Computed values

We ran r2SCAN on BiSO3F [P21/m] (remark: has imaginary modes) and found that its minimum phonon frequency (negative if imaginary) is -42 cm⁻¹, its maximum phonon frequency is 1038 cm⁻¹ and its frequency of the highest longitudinal optical (LO) mode at the Γ point is 1038 cm⁻¹.